Crystal & Symmetry & System & Theory & Remark & Result \\
\hline
Ga$_{2}$BiS$_{4}$ & P4/nnc, no. 126 & N$_\text{S}$ defect & r²SCAN with HSE06 band edges & - & number of singly occupied orbitals in the +1 charge state 0.00; number of singly occupied orbitals in the 0 charge state 1; number of singly occupied orbitals in the -1 charge state 0.00 \\
YNa$_{2}$KSi$_{6}$O$_{15}$ & Imma, no. 74 & P$_\text{Si}$ defect, site 8h at 0 0.15 0.72 & r²SCAN with HSE06 band edges & - & number of singly occupied orbitals in the +1 charge state 0.00; number of singly occupied orbitals in the 0 charge state 1; number of singly occupied orbitals in the -1 charge state 0.00 \\
SrRa$_{2}$Se$_{3}$ & P$\bar{3}$m1, no. 164 & K$_\text{Ra}$ defect & r²SCAN+rVV10 with HSE06 band edges & further charges may be stable & number of singly occupied orbitals in the 0 charge state 1; number of singly occupied orbitals in the -1 charge state 0.00 \\
calcite-type ScBO$_{3}$ & - & V$_\text{Sc}$ defect & r²SCAN with HSE06 band edges & - & number of singly occupied orbitals in the -2 charge state 1; number of singly occupied orbitals in the -3 charge state 0.00 \\
Al$_{10}$ZnO$_{16}$ & R3m, no. 160 & V$_\text{Al}$ defect, site 3a at 0 0 0.62 & r²SCAN with HSE06 band edges & - & number of singly occupied orbitals in the -2 charge state 1; number of singly occupied orbitals in the -3 charge state 0.00 \\
CaZnOS & P63mc & Eu on Ca's site & r²SCAN with HSE06 band edges & - & number of singly occupied orbitals in the +1 charge state 6; number of singly occupied orbitals in the 0 charge state 7 \\
Cu$_{2}$SiSe$_{3}$ & Cc, no. 9 & P$_\text{Si}$ defect & r²SCAN with HSE06 band edges & - & number of singly occupied orbitals in the +1 charge state 0.00; number of singly occupied orbitals in the 0 charge state 1; number of singly occupied orbitals in the -1 charge state 0.00 \\
CaSi(BO3)2 & R-3 & Al on Si's site & r²SCAN with HSE06 band edges & - & number of singly occupied orbitals in the +2 charge state 1; number of singly occupied orbitals in the +1 charge state 0.00; number of singly occupied orbitals in the 0 charge state 1; number of singly occupied orbitals in the -1 charge state 0.00 \\
Mg2GaSbN4 & Pmn21 & O on N's site, site 2a at 0 0.34 0.13 & r²SCAN with HSE06 band edges & further charges may be stable & number of singly occupied orbitals in the +1 charge state 0.00; number of singly occupied orbitals in the 0 charge state 1 \\
Ag2GaAlS4 & I-4 & Mg on Al's site & r²SCAN with HSE06 band edges & further charges may be stable & number of singly occupied orbitals in the 0 charge state 1; number of singly occupied orbitals in the -1 charge state 0.00 \\
Sr2AlNbO6 & Fm-3m & W on Nb's site & r²SCAN with HSE06 band edges & further charges may be stable & number of singly occupied orbitals in the +1 charge state 0.00; number of singly occupied orbitals in the 0 charge state 1; number of singly occupied orbitals in the -1 charge state 2 \\
Y3TaO7 & C2221 & interstitial Ta & r²SCAN with HSE06 band edges & - & number of singly occupied orbitals in the +5 charge state 0.00; number of singly occupied orbitals in the +4 charge state 1; number of singly occupied orbitals in the +3 charge state 0.00; number of singly occupied orbitals in the +1 charge state 0.00; number of singly occupied orbitals in the 0 charge state 1; number of singly occupied orbitals in the -1 charge state 0.00 \\
zinc-blende InP & F-43m & Pb on In's site & r²SCAN+rVV10 with HSE06 band edges & further charges may be stable & number of singly occupied orbitals in the +1 charge state 0.00; number of singly occupied orbitals in the 0 charge state 1 \\
SrLi$_{2}$GeS$_{4}$ & I$\bar{4}$2m, no. 121 & Li$_\text{Sr}$ defect & r²SCAN with HSE06 band edges & - & number of singly occupied orbitals in the +1 charge state 0.00; number of singly occupied orbitals in the 0 charge state 1; number of singly occupied orbitals in the -1 charge state 0.00 \\
Y2S3 & Pnma & Fe on Y's site, site 4c at 0.01 0.25 0.19 & r²SCAN with HSE06 band edges & - & number of singly occupied orbitals in the +2 charge state 3; number of singly occupied orbitals in the 0 charge state 5; number of singly occupied orbitals in the -1 charge state 4 \\
Rh2O3(II)-type Al$_{2}$O$_{3}$ & - & Ti$_\text{Al}$ defect & r²SCAN with HSE06 band edges & - & number of singly occupied orbitals in the +1 charge state 0.00; number of singly occupied orbitals in the 0 charge state 1; number of singly occupied orbitals in the -1 charge state 2 \\